Simulation summary

## hexagonal GdNi2Zn3 (space group P6/mmm)
r²SCAN results
cell volume per atom: 15 A^3/atom

## Fe8Ni (space group I4/mmm), (301) surface
r²SCAN results
electron work function: 4.8 eV

## rhombohedral ScIn3S6 (space group R3)
HSE06 results
calculated lowest direct bandgap: 2.43 eV
calculated SOC-corrected band gap: 2.30 eV

## cubic ZrCu4Ag (331) surface (space group F-43m)
r²SCAN+rVV10 results
surface energy: 2.2 J/m2

## Ba5Bi3O (space group I4/mcm)
r²SCAN+rVV10 results
largest site-resolved magnetic moment: 0.22 μB
saturation magnetization: 0.00 T
lowest energy among non-FM spin configurations, referenced to FM: -7 meV per magnetic atom

## KMgAs (space group P4/nmm)
r²SCAN+rVV10 results
theoretical density: 2.92 g/cc
energy relative to competing phases: -125 meV atom⁻¹
cohesive energy: 2.79 eV atom⁻¹

## tetragonal Tb2TiAl9 (110) surface (space group P4/mmm)
r²SCAN results
electron work function: 3.8 eV

## Hf2In2AlC4 (space group P63/mmc)
r²SCAN results
enthalpy of formation: -0.1 eV atom⁻¹

## tetragonal Cr2Ga (space group I4/mmm)
r²SCAN results
enthalpy of formation: -0.1 eV atom⁻¹

## monoclinic AgIrS2 (space group P21/m), face: (0 0 1)
a search for surface states (r²SCAN+rVV10) results
calculated surface bandgap Eg: 0.00 eV

## monoclinic Mn4RhS8 (space group C2/m)
r²SCAN results
cell volume per atom: 18 A^3/atom

## monoclinic Ba2PaP3 (space group C2/m)
r²SCAN results
cell volume per atom: 30 A^3/atom

## tetragonal HfTiRe (space group P4/nmm)
r²SCAN results
shear elastic modulus: 70 GPa
E: 182 GPa

## monoclinic Hg11Cd12CoO24 (space group C2/m)
r²SCAN results
theoretical density: 8.50 g/cc
energy relative to competing phases: 33 meV atom⁻¹
cohesive energy: 2.75 eV atom⁻¹

## zinc-blende GaSb (space group F-43m)
HSE06 results
cell volume per atom: 29 A^3/atom

## tetragonal RaSrTi2O6 (space group P4/mmm)
a search for surface states (r²SCAN) results
remark: may differ on a face or cut of like energy
calculated surface Eg with a semi-local functional: 1.95 eV

## Ti3GeC2 (space group P63/mmc)
r²SCAN results
surface formation energy of the most favourable termination of the easiest face at the C-rich extreme: 2.00 J/m2
work function Φ for the most stable facet and termination at the C-rich limit: 3.99 eV

## PbCu2SiS4 (space group P3221)
r²SCAN results
remark: no self-trapped carrier was found
self-trapping energy of the hole polaron: 0.00 eV

## pyrochlore Bi2Sn2O7
r²SCAN+rVV10 results
cell volume per atom: 14 A^3/atom

## monoclinic Ca2ZnGa3 (001) surface (space group Cm)
r²SCAN results
remark: on the second side of (001), next to Ca, Ga and Zn
r2SCAN N2* dissociation barrier: 1.69 eV
energy barrier for dissociating gaseous N2 on the surface (r²SCAN): 1.41 eV
r2SCAN dissociative adsorption energy of N2 (adjacent fragments): 0.11 eV
r2SCAN transition-state energy for N2 dissociation: 1.411 eV

## cubic Ca7ScF16 (space group Fm-3m)
r²SCAN results
remark: the magnetic order is undecided
net magnetic moment μ: 0.0 μB/atom

## triclinic MnZr7Mo8O32 (space group P1)
r²SCAN+U results
cell volume per atom: 11 A^3/atom

## hexagonal Er2CoGa3 (space group P63/mmc)
r²SCAN results
shear elastic modulus: 65 GPa
E: 156 GPa

## orthorhombic LiAg7Cr8Hf8S32 (space group Fmm2)
r²SCAN results
cell volume per atom: 20 A^3/atom

## monoclinic Na4CuTeO6 (10-1) surface (space group P2/c)
r²SCAN results
surface energy: 0.8 J/m2

## tetragonal Ba8Sr8HfTi15O48 (space group I4mm)
r²SCANh results
calculated SOC-corrected band gap: 3.14 eV
theoretical density: 5.78 g/cc
energy relative to competing phases: 8 meV atom⁻¹

## tetragonal Fe5Co4 (107) surface (space group I4/mmm)
r²SCAN results
electron work function: 4.6 eV

## monoclinic Cu2GeSeS2 (space group Cc)
r²SCAN results
cell volume per atom: 19 A^3/atom

## rhombohedral Pb2ZnMnO6 (space group R3)
HSE06 results
calculated band gap Eg: 0.2 eV

## tetragonal Ag2InBS4 (space group I-4)
an optimally tuned hybrid (PBE-based, with a spin-orbit correction) results
calculated optimally tuned hybrid-functional separation between the lowest direct gap and the fundamental gap: 0.24 eV

## orthorhombic LaSn2 (131) surface (space group Cmmm)
r²SCAN results
surface energy: 0.7 J/m2

## trigonal SrAs2O6 (space group P-31m)
HSE06 results
calculated lowest direct bandgap: 5.87 eV
calculated SOC-corrected band gap: 5.60 eV